PBEsol gives a neutral Os-on-Ge antisite (next to 6 Os and 3 Sc) in ScOsGe (#189) (supercell size: 27 atoms) an electronic DOS in a window of about ±0.4 eV centered on the Fermi energy of 0.451 states/eV per atom.
HSE06 predicts that Au4Si (001) (#20) (3.9 Å thick film) (remark: doubtful: it includes the strain energy of another functional's geometry) has an E_surf of 1.12 J/m^2.